First-principles data

| Crystal | Case | Theory | Remark | Coverage-induced shift of the transition-state energy from its clean-surface value, both relative to the gas phase [eV] |
|---|---|---|---|---|
| reaction Co(EtCp)2* → Co(EtCp)* + (EtCp)* on Si-terminated CoSi2(111) precovered with 8.1 H per nm² | surface cell area 1.49 nm² | r²SCAN+rVV10//rev-vdW-DF2 | the same calculation in rev-vdW-DF2 missed its lab check on clean surfaces' barriers; the layer has a lower arrangement that the search missed; the saddle is mainly another motion than the bond's breaking; it binds differently on the clean surface; the clean surface's value is doubtful | -0.17 |
| the reaction N2O* → NO* + N* on Mo(110) precovered with 2.9 (CH3)3CN per nm² | 1.75 nm² cell | rev-vdW-DF2 | this method missed its lab check on clean surfaces' barriers; the clean surface's cell may differ in width; the clean surface's value is doubtful | 0.03 |
| the reaction Rh(EtCp)(CO)2* → Rh(CO)2* + (EtCp)* on Rh(111) precovered with 1.3 (EtCp) per nm² | 1.57 nm² cell | r²SCAN+rVV10//rev-vdW-DF2 | the same calculation in rev-vdW-DF2 missed its lab check on clean surfaces' barriers; only an estimate, as no saddle converged; the slab's lower magnetic state isn't used; the clean surface's value is doubtful | 0.58 |
| reaction IrCp(CO)2* → Ir(CO)2* + (Cp)* on Ir(211) precovered with 7.7 NH per nm² | surface cell area 1.82 nm² | optB88-vdW//rev-vdW-DF2 | the same calculation in rev-vdW-DF2 missed its lab check on clean surfaces' barriers; the barrier may be too high, as the path starts above the reactants' lowest state; the clean surface's value is doubtful | 2.57 |